Computed values

r2SCAN+rVV10 gives antipolar orthorhombic (Pbca) Hf0.5Zr0.5O2 with Sr on 3.12% of the cation sites and compensating vacancies on 1.56% of the O sites (stress-free, one quasi-random Zr16Hf15SrO63 cell) an effective CN of O of 3.4 and an average first-shell bond length of O of 2.137 Å.

r2SCAN+rVV10 predicts that Ge-substituted Pca2₁ Hf0.5Zr0.5O2, 6.25% of cation sites ((001) film, in-plane biaxial strain -1%, a single quasi-random Hf15Zr15Ge2O64 configuration) has an effective CN of O of 3.3 and an average first-shell bond length of O of 2.106 Å.

r2SCAN+rVV10 predicts that antipolar orthorhombic (Pbca) HfO2 with Y on 12.5% of the cation sites, Ce on 6.25% of the cation sites and compensating vacancies on 3.12% of the O sites (stress-free, one quasi-random Hf26Y4Ce2O62 cell) has an effective CN of O of 3.4 and an average first-shell bond length of O of 2.153 Å.

r2SCAN+rVV10 predicts that Lu/Ta-codoped ZrO2 in the antipolar Pbca phase, 12.5 cation% Lu and 12.5 cation% Ta (relaxed lattice parameters and positions (zero stress), one Zr24Lu4Ta4O64 SQS, no configurational averaging) has an effective CN of O of 3.4 and an average first-shell bond length of O of 2.137 Å.

r2SCAN+rVV10 gives non-polar orthorhombic (Pbcn) Hf0.5Zr0.5O2 with Mo on 12.5% of the cation sites and compensating vacancies on 6.25% of the cation sites (stress-free, one quasi-random Zr14Hf12Mo4O64 cell) an effective CN of O of 2.7 and an average first-shell bond length of O of 2.052 Å.

r2SCAN+rVV10 gives monoclinic ZrO2, space group P21/c, with Sr on 6.25% and Mo on 6.25% of cation sites (relaxed lattice parameters and positions (zero stress), one Zr28Sr2Mo2O64 SQS, no configurational averaging) an effective CN of O of 3.2 and an average first-shell bond length of O of 2.126 Å.

r2SCAN+rVV10 gives tetragonal (P42/nmc) Hf0.5Zr0.5O2:Mn with Mn at a cation-site fraction of 9.38% and compensating V_O at an O-site fraction of 4.69% (relaxed lattice parameters and positions (zero stress), one Zr15Hf14Mn3O61 SQS, no configurational averaging) (remark: the tetragonal cell is distorted, and is tetragonal only on average; an electronic state is unsure) an effective CN of O of 3.5 and an average first-shell bond length of O of 2.148 Å.

r2SCAN+rVV10 gives polar orthorhombic ZrO2 (space group Pca2_1) with 6.25% of the cations replaced by Y and 6.25% by Nb (relaxed lattice parameters and positions (zero stress), one Zr28Y2Nb2O64 SQS, no configurational averaging) an effective CN of O of 3.3 and an average first-shell bond length of O of 2.141 Å.

r2SCAN+rVV10 predicts that the polar Pca2₁ phase of Hf0.5Zr0.5O2 with 6.25 cat.% La and compensating vacancies on 1.56% of O sites (in-plane cell vectors of the polar phase's (111) plane scaled by +1% biaxial strain, own orientation of lowest energy, one special quasi-random Hf15Zr15La2O63 cell) has an effective CN of O of 3.3 and an average first-shell bond length of O of 2.147 Å.

r2SCAN+rVV10 gives the polar Pca2₁ phase of Hf0.5Zr0.5O2 with 6.25 cat.% Ga and compensating vacancies on 1.56% of O sites (in-plane cell vectors of the polar phase's (001) plane scaled by -1% biaxial strain, own orientation of lowest energy, one special quasi-random Hf15Zr15Ga2O63 cell) an effective CN of O of 3.4 and an average first-shell bond length of O of 2.116 Å.

r2SCAN+rVV10 predicts that Al/Ta-codoped ZrO2 in the antipolar Pbca phase, 12.5 cation% Al and 12.5 cation% Ta (relaxed lattice parameters and positions (zero stress), one Zr24Al4Ta4O64 SQS, no configurational averaging) has an effective CN of O of 3.3 and an average first-shell bond length of O of 2.099 Å.

r2SCAN+rVV10 predicts that polar orthorhombic HfO2 (space group Pca2_1) with 3.12% of the cations replaced by Gd and 3.12% by Nb (relaxed lattice parameters and positions (zero stress), one Hf30GdNbO64 SQS, no configurational averaging) has an effective CN of O of 3.4 and an average first-shell bond length of O of 2.129 Å.